DFT results

melt-quenched amorphous InGaZnO4 (quench rate 3 K/ps), O atom (bonded to 1 In, 1 Ga and 2 Zn; 3.15 Å from the defect) at an O vacancy holding one H (charge -1; as H on metal; the missing O was bonded to 1 In, 1 Ga and 2 Zn; nearest metals Zn at 1.6 Å, Zn at 1.9 Å, Ga at 2.2 Å, In at 2.6 Å and Ga at 3.0 Å)
functional: LAK on r²SCAN geometries
remark: such values missed their lab check; a learned potential made the glass; metals trap two of the electrons, and in HSE06 such forms are almost never as stable as charge +1
C_Q (e²qQ/h) of ¹⁷O: -1.59 MHz